Calculated properties

Crystal, Space group, Theory, Energy relative to the P6222 structure [meV/atom]
tetragonal rutile SnO2, -, PBE, -471.8
rutile GeO2, P42/mnm, PBE+D3(BJ), -145.5